Simulation summary

Task: estimate the r2SCAN result for LuScTi4Co6 [I4/mmm] (under an applied pressure of 5 GPa).
Answer: net spin moment 0.35 μB/atom

Task: estimate the HSE06 result for RbFeSe2 [C2/c] ((010)-plane biaxial strain: -0.8%).
Answer: net spin moment 0.00 μB/atom

Q: What does PBEsol+SOC give for Eu2Au4ZnGaIn2 [C222]?
A: The net spin moment is 1.37 μB/atom.

Task: estimate the PBEsol+SOC result for KRhF6 [R-3] (under an applied pressure of 20 GPa).
Answer: net spin moment 0.25 μB/atom